Simulation summary

- Ca$_4$SiGeO$_8$ [No. 65]: HSE06 hybrid DFT excess enthalpy over a mechanical mixture of I4/mmm Ca$_2$SiO$_4$ and I4/mmm Ca$_2$GeO$_4$ 0.444 meV per atom